PBEsol on HSE06 geometries predicts that the N–N complex (N_O–N_O) in α-aluminum oxide (space group No. 167) (charge -1, spin 1/2, about C1 symmetry, nucleus: Al with 2 N at 1.84 to 1.99 Å and 4 O at 1.87 to 2.09 Å, 1.99 Å from the atom with the most spin) (remark: the isotropic part lacks core polarization) has an isotropic hyperfine parameter a for ²⁷Al of -18.3 MHz and a ²⁷Al dipolar hyperfine coupling b (A∥ = a_iso + 2b) of 1.94 MHz.

DD-PBE0 on HSE06 geometries predicts that the vacancy–C complex (V_Al–C_N) in aluminum nitride (AlN) (charge -1, spin 1/2, about Cs symmetry, nucleus: Al with 4 N at 1.80 to 1.91 Å, 3.79 Å from the atom with the most spin, mean of 2 alike) (remark: this charge is never the stable one; the isotropic part lacks core polarization) has an isotropic hyperfine parameter a for ²⁷Al of -2.96 MHz and a ²⁷Al dipolar hyperfine coupling b (A∥ = a_iso + 2b) of 0.30 MHz.